Computed values

## AuRbP [Cmce, #64]
r²SCAN, of the electrons alone, at long wavelengths results
n: 2.569
birefringence δ: 0.735

## Pb2CdPd2Rh [Cmmm, #65]
r2SCAN meta-GGA results
formation energy from the elements: -0.24 eV atom⁻¹

## SnNH2I [Immm, #71]
r²SCAN with independent particles and optB86b-vdW's gap, at long wavelengths results
independent-particle birefringence Δn in the long-wavelength limit: 1.690
index of refraction n(λ → ∞) at the independent-particle level: 2.74

## TiMgNaRbO4 [I-4, #82]
DFT (PBEsol) results
density: 3.34 g/cc

## Ac2La4O6Te3 [I4/mmm, #139]
DFT (PBEsol) results
volume: 22.3 Å^3/atom

## SnClF [Pnma, #62]
r²SCAN+rVV10 results
theoretical band gap: 3.61 eV

## Pr2O2Te [I4/mmm, #139], temperature: 300
Boltzmann equation in r²SCAN results
r2SCAN BTE lattice thermal conductivity at 300 K, averaged over x, y and z: 7.36 W m-1 K-1
κ_lat along the lowest-conductivity axis (T = 300 K, r²SCAN): 3.34 W m-1 K-1
lattice thermal conductivity anisotropy κ_max/κ_min at 300 K (r2SCAN): 2.8
r2SCAN average phonon linewidth-to-frequency ratio at 300 K: 1.3 %
Wigner coherence term as a fraction of the total lattice thermal conductivity at 300 K (r2SCAN, Boltzmann transport): 1 %

## Al7LiSi2N10 [Pca2_1, #29]
r2SCAN meta-GGA results
electron band mass: 0.50 m₀

## GaHf2 [I4/mcm, #140]
r2SCAN meta-GGA results
total magnetic moment per atom: 0.00 Bohr magnetons per atom

## α-RbN3
r²SCAN+rVV10 results
total magnetic moment per atom: 0.00 Bohr magnetons per atom

## VMnRb2Br6 [P2_1/c, #14]
r²SCAN+U+rVV10, averaged at 300 K results
average hole effective mass: 4.80 m₀

## TaCoSr2O6 [Fm-3m, #225]
r²SCAN+U results
formation energy from the elements: -2.87 eV atom⁻¹

## BiLu2SbS6 [R3, #146]
r²SCAN+D4 results
total magnetic moment per atom: 0.00 Bohr magnetons per atom

## LuLiO2 [I4_1/amd, #141]
DFT (PBE) results
minimum directional electron effective mass: 0.35 m₀
electron effective mass in the heaviest direction: 0.50 m₀
m*_DOS,e: 0.44 m₀
energy separation to the next conduction band at the CBM: 0.82 eV
closest approach in energy of the next band to the lowest conduction band in the vicinity of the CBM: 0.76 eV
minimum eigenvalue of the hole effective-mass tensor: 0.78 m₀

## BrF3 [Cmc21]
HSE06 hybrid DFT results
theoretical band gap: 4.07 eV

## skutterudite Os4CeP12
r2SCAN meta-GGA results
formation energy from the elements: -0.72 eV atom⁻¹